Calculated properties

1. Mn6CoIr (I4/mmm, #139): r2SCAN density 8.95 g/cm³, energy above competing phases 51 meV/atom, cohesive energy 4.12 eV/atom, states at Fermi level 0.46 per eV per atom
2. PdSi6 (P-3m1, #164): r2SCAN density 3.41 g/cm³, energy above competing phases 44 meV/atom, cohesive energy 4.69 eV/atom, states at Fermi level 0.11 per eV per atom
3. Tl2Ba2GeSe5 (I4/m, #87): r2SCAN volume 31.5 Å³/atom
4. BaAs2O6 (Fd-3m, #227): r2SCAN electronic permittivity by r2SCAN 3.94
5. filled β-Mn-type Mo3Re2C: r2SCAN magnetic moment 0.00 μB/atom
6. Ta4Si3 (Cmcm, #63): r2SCAN volume 15.7 Å³/atom
7. SrGePN3 (Cmc2_1, #36): r2SCAN formation energy -0.79 eV/atom
8. wurtzite BeSe: r2SCAN shear modulus 56 GPa, Young's modulus 136 GPa
9. ZrNb2Fe4Si (R3m, #160), double counting: fixed, bands: pbesol, kelvin: 600: PBEsol+DMFT at 600 K with a fixed double counting, paramagnetic paramagnet's gap by DMFT 0.0 eV, mass enhancement by DMFT 1.95, electronic heat capacity coefficient γ by DMFT, per formula unit 76.7 mJ/(mol K²), paramagnet's largest lasting local moment along one axis by DMFT 0.90 μB, largest instantaneous local moment along one axis by DMFT 1.96 μB
10. LaSn3Si3 (Pmma, #51): r2SCAN formation energy -0.03 eV/atom
11. ThHf2Fe9 (R3m, #160): r2SCAN density 10.23 g/cm³, energy above competing phases 71 meV/atom, cohesive energy 5.11 eV/atom, states at Fermi level 0.65 per eV per atom
12. Ge2ClF3 (P213): r2SCAN volume 17.9 Å³/atom